According to B1WC, trigonal ZrSn$_2$S$_4$Se$_2$ (space group P3m1, no. 156) has a theoretical band gap E$_g$ of 1.38 eV.
At the HISS level, HfTa (space group Fd-3m) (on the lattice of HfW) shows a theoretical band gap E$_g$ of 0.00 eV.
At the HSE06 hybrid DFT level, tetragonal PdPt$_3$ (space group I4/mmm, no. 139) shows a theoretical band gap E$_g$ of 0.00 eV.
According to DD-RSH-CAM, monoclinic Cu$_2$ZnSiS$_4$ (space group Pc, no. 7) (-1% [100] uniaxial strain) has a theoretical band gap E$_g$ of 3.73 eV. Experimentally, unstrained Cu2ZnSiS4 (orthorhombic, wurtzite-derived, Pmn21) has a band gap of 3.04 eV.